Simulation summary

r²SCAN run on Sc2HfNi4Ge4 (space group Immm) finished: permittivity at 633 nm (ε1) = 6.0, permittivity at 633 nm (ε2) = 19
r²SCAN run on Nb2Ga3Al3 (space group P-4m2) finished: permittivity at 633 nm (ε1) = 18, permittivity at 633 nm (ε2) = 23
r²SCAN run on ScZr2Ir3 (space group P-3m1) finished: permittivity at 633 nm (ε1) = -2.1, permittivity at 633 nm (ε2) = 8.7
r²SCAN run on NbPd12Sn3 (space group P4/mmm) finished: permittivity at 633 nm (ε1) = -4.5, permittivity at 633 nm (ε2) = 37